DFT results

DFT (r2SCAN) run on monoclinic Ba5B4O10F2 (C2/c), Si atom occupying a B lattice site (site 2 of 2), 1 of 8 replaced (remark: doubtful: the cell isn't fully relaxed) finished: net spin moment of the cell = 1 μB, largest spin moment on one atom = 0.090 μB
DFT (PBEsol) run on orthorhombic YAlO3 (yttrium orthoaluminate) (Pnma), Pb atom occupying an Al lattice site, 1 of 8 replaced finished: net spin moment of the cell = 1 μB, largest spin moment on one atom = 0.206 μB
r2SCAN+D3(BJ) run on ScInAlN3 (P2/m), neutral In vacancy (site 2 of 2), 48-atom cell (remark: doubtful) finished: net spin moment of the cell = 1.074 μB
DFT (r2SCAN) run on Ba3Zn2P4 (C2/m), In substituting for Zn, 1 in 8 (remark: doubtful) finished: net spin moment of the cell = 0.330 μB, largest spin moment on one atom = 0.015 μB